Calculated properties

DD-PBE0 on HSE06 geometries predicts that a technetium atom occupying a titanium lattice site in rutile titanium dioxide in P42/mnm (charge -2, spin 3/2, about Cs symmetry, nucleus: Ti with 6 O at 2.00 to 2.03 Å, 3.58 Å from the atom with the most spin) (remark: this charge is never the stable one) has a net spin within the atom's Voronoi cell of 0.609 electrons.
r2SCAN+rVV10 gives a regular Si-N bond near the interface of Si3N4 on the polar faces of Al0.25Ga0.75N (1.1 Å into the amorphous Si3N4 from interface 2, the N face, (000-1), of Al0.25Ga0.75N against Si3N4, total charge 0, reaction: among the atoms of Si-N + a free H atom, a step that forms N-H) (remark: one path at one site in one model; an end point may not be fully relaxed; the start is hardly a minimum; not checked against measurements) an initial-state energy relative to the neutral site and a free H atom of -0.47 eV.